First-principles data

With r2SCAN, we obtain for the (011̄5) face of Mg₃Rh₄Sb in R3̄m a surface energy of 1.83 J/m2.
With r2SCAN+rVV10, we obtain for the (011̄2) face of NaNbO₆Sr₃ in R3̄c a surface energy of 1.25 J/m2.
Calculations on the (121) surface of Ca2SiSe4 in Pnma with r2SCAN yield a surface energy of 0.49 J/m2.
Calculations on the (101̄4) face of BaCu₂GeS₄ in P3₁21 with r2SCAN yield a surface energy of 0.56 J/m2.
Calculations on the (001) face of Br₂PdTe in P1̄ with r2SCAN+rVV10 yield a surface energy of 0.16 J/m2.
With r2SCAN, we obtain for the (112) face of CuO₆Sr₂Te in I4/m a surface energy of 1.11 J/m2.
Calculations on the (120) face of Mn₂Pd₅Sn in Pbam with r2SCAN+rVV10 yield a surface energy of 1.89 J/m2.
Calculations on the (0001) surface of Zr4AsTe5 in R-3m with r2SCAN yield a surface energy of 0.06 J/m2.
With r2SCAN+D4, we obtain for the (10-2) surface of SbAs3Te6 in P21/m a surface energy of 0.16 J/m2.
Calculations on the (021) surface of RaVS3 in Cmc21 with r2SCAN (remark: may be polar) yield a surface energy of 0.42 J/m2.
With r2SCAN, we obtain for the (0001) surface of Mn3Co4Si in R-3m a surface energy of 2.59 J/m2.
With r2SCAN+rVV10, we obtain for the (203) face of Ga₅Sb₃SnTe in P1 a surface energy of 0.67 J/m2.
Calculations on the (001) face of AsHoO₄ in I4₁/a with r2SCAN+rVV10 yield a surface energy of 1.17 J/m2.
Calculations on the (10-1) surface of Ca2GaGeN in P21/m with r2SCAN yield a surface energy of 0.89 J/m2.
With r2SCAN, we obtain for the (001) face of AgNiO₆Pd₂ in C2/m (remark: may be polar) a surface energy of 0.64 J/m2.
Calculations on the (100) surface of AuSb2 in Pa-3 with r2SCAN yield a surface energy of 0.38 J/m2.